DFT results

Formula  Symmetry  Case  Theory  Result  experimental value
MgGdBO4  P2_1/c, No. 14  -  DFT-r2SCAN  maximum local moment m_max 6.85 μ_B; saturation magnetic polarisation J_s 0.00 T; energy of the lowest non-ferromagnetic order relative to the ferromagnetic state -2.1 meV per magnetic atom  -
BaC2  P3_121, No. 152  -  HSE06 with spin-orbit coupling where it matters, at 300 K  HSE06 electron DOS mass 1.41 m0  -
ZrS2  Fd-3m  -  r2SCAN+rVV10  formation energy from the elements -1.79 eV per atom  ZrS2 (hexagonal, P-3m1): formation enthalpy = -577.4 kJ/mol (298 K)
SnGaNi  P4/nmm, No. 129  (2 0 1)-oriented surface, spin-restricted  DFT-r2SCAN  work function Φ 4.49 eV  -
CaAs2O6  C2/c, No. 15  -  DFT-r2SCAN  formation energy from the elements -1.86 eV per atom  -
ReBaF6  R-3m, No. 166  -  DFT-r2SCAN  shear modulus of elasticity 25 GPa; tensile modulus 65 GPa  -
OsNbSi2  Pbam, No. 55  -  DFT-r2SCAN  shear modulus of elasticity 112 GPa; tensile modulus 290 GPa  -
Os2Re2ZrY  C2/m, No. 12  (0 0 1)-oriented surface  DFT-r2SCAN  surface energy per unit area 2.27 J m⁻²  -
VF5  P-4, No. 81  -  r2SCAN+rVV10  density 2.14 g/cc; energy above the lowest-energy combination of other phases 25 meV atom⁻¹; atomization energy per atom 4.49 eV per atom  -
RhMg4LiF12  I4_1md, No. 109  -  DFT-HSE06  computed electronic band gap 4.44 eV  -
VTi3C3N  I4_132, No. 214  -  DFT-r2SCAN  atomic volume 9.6 Å³/atom  -
HgOS  I-4, No. 82  -  r2SCAN+rVV10  atomic volume 19.3 Å³/atom  -